TaAl intermetallic (R-3m, No. 166), (10-10)-oriented surface, 6.8 Å slab by PBE → average nearest-neighbor distance ⟨dNN⟩ 2.775 angstrom, geometric slab thickness excluding atomic radii 4.914 angstrom, smallest interatomic separation 2.765 angstrom
ordered SnS0.5Se1.5 (Pm, No. 6) by PBE+D3(BJ) → volume 24.8 Å^3/atom
Pt2GeSi (Pmn21) by PET-OMAD-S (machine-learned potential) → formation enthalpy -0.62 eV per atom
Fe2CoNi intermetallic (P4/mmm, No. 123), (110)-oriented surface, 8.1 Å slab by LDA (remark: doubtful: it includes the strain energy of another functional's geometry) → surface energy γ 2.45 J/m2
InGa3P4 (P3m1), (11-20) surface, 4.0 Å film by PBE → average nearest-neighbor distance ⟨dNN⟩ 2.336 angstrom, geometric slab thickness excluding atomic radii 2.708 angstrom, smallest interatomic separation 2.305 angstrom
WMoTe4 (Cm) by MACE-MPA-0+D3(BJ) (machine-learned potential) (remark: without LO-TO splitting) → ω_max(Γ) 243 1/cm
PdCo3 intermetallic (P-6m2, No. 187) by r2SCAN → magnetization M 1.43 μB per atom
Pt3SSe5 (P3m1, No. 156), Sb substitutional on Se (site 3 of 5), 5% Sb doping by rev-vdW-DF2 → a 3.766 angstrom, c-axis lattice parameter 14.83 angstrom, mean dopant–neighbour distance over the 3 closest atoms 2.648 angstrom, relative variation of the volume per atom 0.430 %